Q: What does hybrid DFT (HSE06) give for tetragonal Cd4SSe2Te (space group P-4m2) (ε_[001] = +0.5%, uniaxial)?
A: The mean ε_trans is -0.203 %.

Task: estimate the DFT (r2SCAN) result for rhombohedral Zr4HfCN4 (space group R3m) (ε_[1-100] = +0.5%, uniaxial).
Answer: mean ε_trans -0.130 %

Q: What does hybrid DFT (HSE06) give for Ruddlesden-Popper SnBa2O4 (space group I4/mmm) (ε_[110] = +2%, uniaxial)?
A: The mean ε_trans is -0.435 %.

Q: What does DFT (r2SCAN) give for tetragonal Ru8Ta (space group I4/mmm) (ε_[001] = +1%, uniaxial)?
A: The mean ε_trans is -0.329 %.

Task: estimate the DFT (r2SCAN) result for tetragonal Ni4Mo5 (space group I4/mmm) (ε_[110] = -2%, uniaxial).
Answer: mean ε_trans 0.843 %

Q: What does DFT (r2SCAN) give for SrTaO3 (space group I4/mcm) (+0.5% uniaxial strain along [110])?
A: The mean ε_trans is -0.092 %.

Q: What does DFT (r2SCAN) give for ε-Fe (ε_[1-100] = +1%, uniaxial)?
A: The mean ε_trans is -0.218 %.

Task: estimate the r²SCAN+D3(BJ) result for rhombohedral Nb2GeSe2 (space group R-3m) (ε_[1-100] = -1.2%, uniaxial).
Answer: mean ε_trans 0.403 %

Q: What does DFT (r2SCAN) give for tetragonal Zn2CuCaSe4 (space group I-42m) (ε_[110] = +2.4%, uniaxial)?
A: The mean ε_trans is -1.019 %.

Q: What does DFT (r2SCAN) give for D019 InTi3 (space group P63/mmc) (ε_[1-100] = -1%, uniaxial)?
A: The mean ε_trans is 0.317 %.

Task: estimate the DFT (PBEsol) result for tetragonal MoGd2O2 (space group I4/mmm) (ε_[001] = -1%, uniaxial).
Answer: mean ε_trans 0.285 %

Task: estimate the DFT (r2SCAN) result for Ni2Mo3O8 (space group P63mc) (-1% uniaxial strain along [0001]) (remark: doubtful: a label or description may not fit the structure that was computed).
Answer: mean ε_trans 0.228 %

Task: estimate the DFT (r2SCAN) result for tetragonal CdPt2Cr (space group P4/mmm) (ε_[110] = +1.2%, uniaxial).
Answer: mean ε_trans -0.395 %

Q: What does DFT (r2SCAN) give for tetragonal SnAlPt2Ca (space group P4/nmm) (ε_[110] = -2%, uniaxial)?
A: The mean ε_trans is 0.839 %.

Q: What does DFT (PBEsol) give for tetragonal CuEuSF (space group P4/nmm) (ε_[001] = -1%, uniaxial)?
A: The mean ε_trans is 0.334 %.

Q: What does DFT (r2SCAN) give for AlB2-type TiB2 (space group P6/mmm) (+3.6% uniaxial strain along [11-20])?
A: The mean ε_trans is -0.437 %.

Task: estimate the hybrid DFT (HSE06) result for Cs4K2SbP (space group P-6m2) (+2% uniaxial strain along [0001]).
Answer: mean ε_trans -0.429 %

Q: What does DFT (r2SCAN) give for hexagonal Al3Zn2NiY3 (space group P-62m) (ε_[0001] = -2%, uniaxial)?
A: The mean ε_trans is 0.923 %.

Q: What does DFT (r2SCAN) give for Ga3PAsSb (space group P3m1) (+1% uniaxial strain along [0001])?
A: The mean ε_trans is -0.181 %.

Q: What does DFT (r2SCAN) give for Cs2NaNbOF5 (space group I4mm) (+1% uniaxial strain along [110])?
A: The mean ε_trans is -0.297 %.

Task: estimate the hybrid DFT (HSE06) result for rhombohedral ScY3O6 (space group R3) (ε_[0001] = +1.6%, uniaxial).
Answer: mean ε_trans -0.360 %

Task: estimate the DFT (r2SCAN) result for Pd2Si (space group P-62m) (+0.75% uniaxial strain along [11-20]).
Answer: mean ε_trans -0.339 %

Q: What does DFT (r2SCAN) give for Ga3Al3N4P2 (space group P3m1) (-1.5% uniaxial strain along [11-20])?
A: The mean ε_trans is 0.360 %.

Task: estimate the hybrid DFT (HSE06) result for delafossite AlCuO2 (space group R-3m) (ε_[0001] = -1%, uniaxial).
Answer: mean ε_trans 0.233 %